Simulation summary

transition-state theory on CCSD(T)//PBE0-D3(BJ) run on gas-phase reaction RuF3 + NH3 → RuF2(NH2) + HF (remark: not checked against measurements; the saddle lies below the separated products; a ground state's spin is unsure; the program warned about an electronic state; the reactants first form a complex; the products need a change of spin; the barrier from the reactants' complex may be much higher) finished: log10 of the rate per molecule in s⁻¹ at a co-reactant partial pressure of 100 Pa and 300 °C = 6.7, log10 of the rate per molecule in s⁻¹ at a co-reactant partial pressure of 100 Pa and 400 °C = 6.1
r2SCAN on HSE06 geometries run on zincite (zinc monoxide), Rh_Zn, charge +2, spin 1/2, about Cs symmetry, nucleus: O with 1 Rh at 1.89 Å and 3 Zn at 2.06 to 2.11 Å, 1.89 Å from the atom with the most spin (remark: in a test radical the isotropic part was over 25% off the all-electron value) finished: isotropic ¹⁷O HFCC = -14.8 MHz, ¹⁷O anisotropic hfi parameter (A∥ − a)/2 = -15.1 MHz
HISS run on C_O + H near the a-Al2O3/bixbyite-In2O3(001) interface, depth in a-Al2O3 = 0.4 Å, relative to interface 1 (remark: one site in one model; the defect moves or rebonds away from this site; the passivant doesn't stay bonded at the defect; a nearby site is lower; a lower state of another sort isn't counted; includes a wider rearrangement of the stack; an unsure charge correction; its depth differs with its charge; not checked against measurements) finished: passivation reaction energy with respect to H2 molecules, with the Fermi level at midgap of bixbyite In2O3 (negative = exothermic) = -2.03 eV
HSE06 ΔSCF on r2SCAN+rVV10 geometries run on amorphous Ta2O5 with 4.7 OH groups/nm², Al atom (in C3H8AlO2; bonded to 2 O, and to 2 O of the surface) of the adsorbed product of the step O-AlMe(OiPr)* + H2O → O-Al(OH)(OiPr)* + CH4 (earlier: AlMe2(OiPr) monomer binds at O-H and loses Me as CH4), adsorbed at a surface density of 0.79 × 10¹⁴ per cm² (remark: not checked against measurements; one small patch, and a learned potential made the glass; the surface is metastable, as it has a lower form; the product may have lower forms) finished: E_B(Al 2p3/2) − E_B(Al 2p3/2 of gaseous AlMe2(OiPr), site bonded to O and 2 C) = -0.87 eV
HSE06 on r2SCAN geometries run on non-crystalline In–Ga–Zn oxide with [In]:[Ga]:[Zn] = 2:3:1, O atom (bonded to 2 In and 1 Ga; 2.72 Å from the defect) at an O vacancy (charge 0; the missing O was bonded to 2 In, 1 Ga and 1 Zn; nearest metals Zn at 1.4 Å, In at 1.8 Å, In at 2.3 Å, Ga at 2.7 Å and Ga at 3.8 Å) (remark: such values missed their lab check; a learned potential made the glass) finished: nuclear quadrupole coupling constant C_Q of ¹⁷O = 4.15 MHz
HSE06 on r2SCAN geometries run on elemental silicon in #227, positive (interstitial-type) Frank partial with an V interstitial, Burgers vector 1/3⟨111⟩, line along ⟨110⟩, fault plane (111), core structure: 5/7 ring, with every atom fourfold, one defect per 15.4 Å of line (remark: the same calculation in r2SCAN missed its lab check) finished: binding energy to the dislocation (positive = attractive) at a Fermi level 0.19 eV above the VBM = 0.29 eV, binding energy to the dislocation (positive = attractive) at a Fermi level 0.8 eV above the VBM = 0.72 eV
rev-vdW-DF2 run on clean silver (111) surface, ordered monolayer of the alcohol C10H5F17O (R-OH → RO* + ½ H2, R = 1H,1H,2H,2H-perfluorodecyl), 3.47 molecules/nm², 1 per cell (remark: this kind of calculation missed its lab check) finished: z_max(molecules) − z_max(uncoated surface), excluding H atoms = 13.5 Å
r2SCAN+rVV10 on rescaled r2SCAN geometries run on NbC in Fm-3m, interstitial Cl, Cl takes a site of C and pushes that atom out, under 1 bar each of HCl and H2, if no compound forms (remark: not checked against measurements; the defect's cell may have distorted, which slightly raises its energy; the small cell strains the interstitial, raising its energy) finished: common logarithm of the equilibrium Cl-to-host atom ratio in solid solution at 100 °C = -105.4, common logarithm of the equilibrium Cl-to-host atom ratio in solid solution at 400 °C = -60.1, common logarithm of the equilibrium Cl-to-host atom ratio in solid solution at 800 °C = -39.0
r2SCAN+rVV10//rev-vdW-DF2 run on SiH3SiH2SiH2 adsorbate on a tetragonal WSi2(112) slab with Si termination and a pre-existing F adlayer of 14.5 atoms nm⁻², in-plane cell area 1.24 nm² (remark: the same calculation in rev-vdW-DF2 missed its lab check on clean surfaces; the surface itself rearranges; the layer rearranges into a higher form than its reference, and a lower one may exist; the layer has a lower arrangement that the search missed; may include a further rebuilding of the surface) finished: formation energy (reference species: SiH4(g), H2(g)) = -0.34 eV, ΔE_ads relative to the clean surface (positive = weaker adsorption) = 0.77 eV
LAK on r2SCAN geometries run on non-crystalline In–Ga–Zn oxide with [In]:[Ga]:[Zn] = 3:2:1, In atom (neighbours O at 2.08, 2.11, 2.13, 2.31 and 2.41 Å; H at 1.94 Å; nearest metal In at 3.12 Å; 1.94 Å from the defect) at an O vacancy holding two H (charge +2; as one H on metal and a hydroxyl; the missing O was bonded to 3 In and 1 Ga; nearest metals In at 2.1 Å, In at 2.2 Å, Ga at 2.4 Å, In at 2.4 Å and Ga at 3.7 Å) (remark: such values missed their lab check, which had only other elements; a learned potential made the glass) finished: nuclear quadrupole interaction constant C_Q(¹¹⁵In) = 335 MHz, quadrupole asymmetry parameter η = 0.34
r2SCAN meta-GGA run on θ-aluminum(III) oxide, Ga_Al–N_O, most stable geometry for each charge state (remark: the supercell may bias an open shell's anisotropy; not checked against measurements) finished: algebraically smallest eigenvalue of P_ij, the elastic dipole tensor, in the 0 charge state (positive if the crystal expands) = 3.5 eV, second-largest principal component of the elastic dipole tensor for charge state 0 (positive if the defect expands the lattice) = 6.8 eV, P_1 in the 0 charge state (elastic dipole principal values ordered P_1 ≥ P_2 ≥ P_3, positive for dilatation of the crystal) = 7.0 eV
HSE06 hybrid DFT run on monoclinic ZrO2 in P21/c, W on Zr's site, charge -1, spin 3/2, about C1 symmetry, nucleus: O with 2 Zr at 2.04 to 2.13 Å and 1 W at 2.12 Å, 2.12 Å from the atom with the most spin finished: integrated p spin density inside the atomic PAW sphere = 0.007 electrons
r2SCAN with half a core hole run on amorphous ternary oxide containing gallium and zinc in a mole ratio of 1 to 5, O atom (neighbours Ga at 1.85 Å (which has 4 O), Zn at 1.88 Å (4 O), Zn at 1.91 Å (4 O)), non-defective cell, melt-quench realization 2, spectrum broadened by 1 eV, photon energies calibrated using the experimental ZnO peak (remark: not checked against measurements; a learned potential made the glass) finished: oxygen K-edge photoabsorption cross section at peak 1 of 3 = 1.00 Mb, O K-edge absorption cross section at the 2nd of 3 peaks = 0.92 Mb, photoabsorption cross-section σ at the 3rd of 3 O K-edge peaks = 0.48 Mb
HSE06 (partly with r2SCAN force constants) + T-matrix and Boltzmann transport run on zinc-blende GeSi, Ag_Ge, modeled as ordered, charge state q = -1, no phonon scattering by electrons or holes (remark: the same calculation in r2SCAN missed its lab check on dopants that give free carriers; rough, as its electronic state depends on the k-points; the real, disordered material conducts heat much less well; the force constants are rough) finished: critical defect density n_c for a 10% loss of lattice thermal conductivity (LTC) at room temperature = 5.5e+17 cm^-3, critical defect density n_c for a 50% loss of lattice thermal conductivity (LTC) at room temperature = 1.5e+19 cm^-3
transition-state theory on rev-vdW-DF2//r2SCAN+rVV10 run on otherwise clean GaAs(001)-β2(2×4), reaction AsH3(g) + CH3* → AsH2* + CH4(g) (exchange with a surface group; the molecule's H atom bonds to the surface group's C atom, and the rest of the molecule stays on the surface) at a surface Ga atom at the trench's edge, a neighbouring As bears H, 2.55 nm² cell (remark: not checked against measurements) finished: decadic logarithm of the rate per available site in 1/s, from the gas phase over the barrier, at 1 Torr and 400 °C = -3.5, decadic logarithm of the rate per available site in 1/s, from the gas phase over the barrier, at 1 Torr and 550 °C = -2.5, decadic logarithm of the rate per available site in 1/s, from the gas phase over the barrier, at 1 Torr and 700 °C = -1.7, log10 k (s⁻¹) for barrier crossing from the adsorbed state, 400 °C = 3.8, log10 k (s⁻¹) for barrier crossing from the adsorbed state, 550 °C = 5.3, log10 k (s⁻¹) for barrier crossing from the adsorbed state, 700 °C = 6.3
r2SCAN on HSE06 geometries run on zircon-type ZrSiO4, v_O–v_O, charge +1, spin 1/2, about C2v symmetry, nucleus: Zr with 7 O at 2.05 to 2.25 Å, 3.7 Å from the atom with the most spin, mean of 2 alike finished: Voronoi spin population of the atom = 0.107 electrons
r2SCAN+rVV10 run on bilayer of GaSe-type GaInS2 (S-Ga-In-S from the bottom) on PtSe2 in AbC BaaB stacking, stacking sequence read from the bottom up, capital letters denote anions, lattice-matched by strain (remark: not checked against measurements) finished: E_VBM − E_vac (top-side vacuum, k at 0.21 of Γ→K) = -6.222 eV, wavefunction weight on layer 1 from the bottom at the valence band edge E_v = 72 %, wavefunction weight on layer 2 from the bottom at the valence band edge E_v = 28 %, conduction-band minimum E_CBM at fractional position 0.48 along Γ→M, with the vacuum level above set to zero = -4.724 eV, CBM weight on layer 1 from the bottom = 96 %, CBM weight on layer 2 from the bottom = 4 %
harmonic transition-state theory on rev-vdW-DF2 run on reaction Al(Me-amd)(C2H5)2* → Al(C2H5)2* + Me-amd* on Al/Cu-terminated θ-CuAl2(101), Me-amd: N,N'-dimethylacetamidinate (remark: this method missed its lab check on barriers) finished: decadic logarithm of the forward rate coefficient in s⁻¹ at 200 °C = 11.5, decadic logarithm of the forward rate coefficient in s⁻¹ at 300 °C = 11.8, decadic logarithm of the forward rate coefficient in s⁻¹ at 400 °C = 12.0, common logarithm of the rate constant of the back reaction in s⁻¹ per site, at 300 °C and unit coverages = 12.5, log10 of the probability of reaction per surface impingement from the gas at 300 °C = 0.0
r2SCAN+rVV10 run on amorphous HfAl2O5, reaction Hf-O + H2 → Hf-H + H-O of one molecule with one Hf-O bond, at one 2.09 Å bond picked for a low transition state, with the attacked Hf bonded to 6 O, and the leaving O to 2 Al and 1 Hf at angles of 99° and 111° to the bond (remark: barely checked against measurements; a learned potential made the glass; other bonds change too; probably about 0.2 eV too low, to judge by coupled cluster on molecules; the search is unsure in glasses with a metal; the attacked bond doesn't fully break) finished: transition-state energy relative to the gas-phase molecule and pristine glass = 1.30 eV
RPBE//rev-vdW-DF2 run on MoO adsorbate on the silicon-terminated (110) face of Mo3Si already covered by 14.8 additional silicon atoms per square nanometer, in-plane cell area 1.35 nm² (remark: the same calculation in rev-vdW-DF2 missed its lab check on clean surfaces; the surface itself rearranges; an adsorbed state may be short-lived; the layer has a lower arrangement that the search missed) finished: ΔE_f (vs. Mo(s), H2O(g), H2(g)) = -0.23 eV, ΔE_ads relative to the clean surface (positive = weaker adsorption) = -0.34 eV
HSE06 ΔSCF on r2SCAN+rVV10 geometries run on bare monoclinic-phase HfO2 (001) substrate, surface Hf atom (bonded to 5 O, and to F of the adsorbate; 0.9 Å below the adsorbate-free surface's top heavy atom; Hf-O 2.01 to 2.19 Å, Hf-adsorbate F 2.12 Å) beside reacted hexafluorobutadiene (split into C4F4 (on Hf and O) and 2 × F (on Hf)), adsorbed at a surface density of 0.95 × 10¹⁴ per cm² (remark: its lab check passed, but had no case like this; the surface is metastable, as it has a lower form; other products may be lower; less sure for a transition metal in a compound) finished: Hf 4f7/2 relative binding energy (substrate line set to zero) = -0.32 eV
HSE06 + transition-state theory with a kT/h prefactor run on normal Si-O bond in the near-interface region of SiO2 on GaN(1-100), 1.3 Å into the amorphous SiO2 from interface 1, total charge 0, reaction: Si-O + H2O → Si-OH + H-O (remark: one path at one site in one model; the bonds that change differ from those named; may include a change elsewhere in the stack; not checked against measurements) finished: log₁₀ of the forward reaction rate (s⁻¹) including zero-point energy at 125 °C = -13.1, log₁₀ of the forward reaction rate (s⁻¹) including zero-point energy at 400 °C = -2.2, log10 of the backward rate constant in s⁻¹, including ZPE correction, at 125 °C = -17.6, log10 of the backward rate constant in s⁻¹, including ZPE correction, at 400 °C = -4.9
rev-vdW-DF2 run on the reaction SiH2I2* → SiHI2* + H* on Ni/Si-terminated NiSi(111) precovered with 1.3 iPr-amd per nm², 1.54 nm² cell, iPr-amd: N,N'-diisopropylacetamidinate (remark: this method missed its lab check on clean surfaces' barriers; any barrier to entering the layer is left out) finished: E_TS − E(gas-phase reactant) = -0.51 eV
r2SCAN+rVV10 run on MoSSe bilayer sliding from AbA BcB to AbA CaC stacking, lower layer S-Mo-Se and upper layer Se-Mo-S from the bottom, 2 GPa out-of-plane compression, bottom-to-top site notation, anions capitalized (remark: not checked against measurements) finished: lattice constant (fixed at the monolayer value) = 3.236 Å, absolute electrostatic potential step across an isolated MoSSe layer on this lattice = 0.741 V, change in the vacuum-to-vacuum electric potential difference, top minus bottom = 116.1 mV, switchable vertical polarization in 2D (half the absolute difference in areal dipole density between the two states) = 0.514 pC/m, interlayer slip barrier = 24.33 meV per unit cell, energy barrier per unit area for interlayer sliding = 2.684 meV/Å^2